Simulation summary

## polar orthorhombic (Pca21) Hf0.5Zr0.5O2 with La on 6.25% of the cation sites and compensating vacancies on 1.56% of the O sites, (001) layer under equibiaxial strain of +2%, one Hf15Zr15La2O63 special quasi-random cell, domain-wall-free polarization reversal through the tetragonal phase
DFT-LDA results
remark: not checked against measurements; the tetragonal structure is no minimum here, so the path may pass by others
polarisation switching barrier: 56.8 meV per formula unit
ΔE(reversed − initial), same dopant site occupancy: 34.5 meV per formula unit
spontaneous polarization Ps (half the switched charge along c): 43.9 μC/cm2

## Mg,O-codoped wurtzite GaN with 8.33% of the cation sites occupied by Mg and 8.33% of the anion sites by O, zero stress, one Ga44Mg4N44O4 SQS supercell, coherent switching path through the planar layered-hexagonal structure
DFT-LDA results
remark: not checked against measurements
polarisation switching barrier: 408.4 meV per formula unit
ΔE(reversed − initial), same dopant site occupancy: 0.2 meV per formula unit

## AlN (wurtzite), In content 8.33% of cation sites, (0001) film, 0% biaxial strain, Al44In4N48 SQS cell, homogeneous polarization switching via the h-BN-like structure
DFT-LDA results
remark: not checked against measurements
polarisation switching barrier: 449.1 meV per formula unit
ΔE(reversed − initial), same dopant site occupancy: 0.0 meV per formula unit
spontaneous polarization Ps (half the switched charge along c): 133.9 μC/cm2

## Al0.75Sc0.25N (wurtzite), Y content 16.7% of cation sites, (0001) film, +1% biaxial strain, Al28Sc12Y8N48 SQS cell, homogeneous polarization switching via the h-BN-like structure
HSE06 on r2SCAN+rVV10 geometries results
remark: not checked against measurements
polarisation switching barrier: 181.1 meV per formula unit

## polar orthorhombic (Pca21) Hf0.5Zr0.5O2 with Al on 6.25% of the cation sites and compensating vacancies on 1.56% of the O sites, (111) film at 0% biaxial strain, one quasi-random Hf15Zr15Al2O63 cell, lowest unconstrained path found for polarization reversal in 32 formula units
GGA-PBEsol results
remark: not checked against measurements; the saddle is unconfirmed
polarisation switching barrier: 24.4 meV per formula unit

## polar orthorhombic (Pca21) HfO2 with Ba on 3.12% of the cation sites and compensating vacancies on 1.56% of the O sites, (111) film under -1% biaxial strain, one quasirandom Hf31BaO63 supercell, lowest of the unconstrained polarization-reversal paths found, 32 f.u. reversed
GGA-PBEsol results
remark: not checked against measurements
polarisation switching barrier: 36.7 meV per formula unit

## polar orthorhombic (Pca21) HfO2 with La on 3.12% of the cation sites and Nb on 3.12% of the cation sites, stress-free, one quasi-random Hf30LaNbO64 cell, uniform polarization reversal through the tetragonal structure
DFT-LDA results
remark: not checked against measurements
polarisation switching barrier: 67.3 meV per formula unit
ΔE(reversed − initial), same dopant site occupancy: -3.7 meV per formula unit
spontaneous polarization Ps (half the switched charge along c): 56.1 μC/cm2

## wurtzite AlN with Mg on 8.33% of the cation sites and Ti on 8.33% of the cation sites, stress-free, one quasi-random Al40Mg4Ti4N48 cell, lowest unconstrained path found for polarization reversal in 48 formula units
DFT-LDA results
remark: not checked against measurements
polarisation switching barrier: 79.6 meV per formula unit

## wurtzite AlN:Si with 12.5% cation-site substitution and 4.17% of cation sites vacant for charge compensation, zero stress, one Al40Si6N48 SQS supercell, coherent switching path through the planar layered-hexagonal structure
DFT-LDA results
remark: not checked against measurements
polarisation switching barrier: 183.7 meV per formula unit
ΔE(reversed − initial), same dopant site occupancy: 11.0 meV per formula unit
spontaneous polarization Ps (half the switched charge along c): 137.8 μC/cm2

## polar orthorhombic (Pca21) HfO2 with Al on 6.25% of the cation sites and compensating vacancies on 1.56% of the O sites, (001) layer under equibiaxial strain of 0%, one Hf30Al2O63 special quasi-random cell, domain-wall-free switching with interchange of spacer and polar sublayers
r2SCAN+rVV10 results
remark: not checked against measurements
polarisation switching barrier: 48.8 meV per formula unit
ΔE(reversed − initial), same dopant site occupancy: 22.4 meV per formula unit
spontaneous polarization Ps (half the switched charge along c): 43.4 μC/cm2

## GaN (wurtzite), B content 8.33% of cation sites, (0001) film under -2% biaxial strain, one quasirandom Ga44B4N48 supercell, lowest of the unconstrained polarization-reversal paths found, 48 f.u. reversed
GGA-PBEsol results
remark: not checked against measurements
polarisation switching barrier: 120.6 meV per formula unit

## ZnO (wurtzite), Mg content 16.7% of cation sites, (0001) film, +2% biaxial strain, Zn40Mg8O48 SQS cell, homogeneous polarization switching via the h-BN-like structure
DFT-LDA results
remark: not checked against measurements
polarisation switching barrier: 137.6 meV per formula unit
ΔE(reversed − initial), same dopant site occupancy: -0.1 meV per formula unit

## polar orthorhombic (Pca21) HfO2, (011) film at -3% biaxial strain, lowest unconstrained path found for polarization reversal in 32 formula units
r2SCAN+rVV10 results
remark: not checked against measurements; the path passes a structure below both polar states
polarisation switching barrier: 16.4 meV per formula unit

## polar orthorhombic (Pca21) Hf0.5Zr0.5O2 with Y on 6.25% of the cation sites and compensating vacancies on 1.56% of the O sites, 0% biaxially strained (111) film, disorder represented by a single Hf15Zr15Y2O63 SQS, concerted polarization flip via Pbcm as the oxygens pass between cations from one side of their plane to the other
r²SCAN results
remark: not checked against measurements
polarisation switching barrier: 159.2 meV per formula unit
ΔE(reversed − initial), same dopant site occupancy: 3.7 meV per formula unit
spontaneous polarization Ps (half the switched charge along c): 67.7 μC/cm2

## AlN (wurtzite), In content 33.3% of cation sites, no applied stress, one quasirandom Al32In16N48 supercell, lowest-energy route found for polarity inversion of 48 f.u., path unconstrained
HSE06 on r2SCAN+rVV10 geometries results
remark: not checked against measurements
polarisation switching barrier: 87.4 meV per formula unit

## HfO2 (polar orthorhombic, Pca2_1) co-doped with Y on 3.12% and Sc on 3.12% of cation sites, with charge-compensating vacancies on 1.56% of the O sublattice, zero stress, single Hf30YScO63 SQS cell, homogeneous polarization switching with polar and spacer layers interchanged
GGA-PBEsol results
remark: not checked against measurements; another path to the same state is lower
polarisation switching barrier: 96.5 meV per formula unit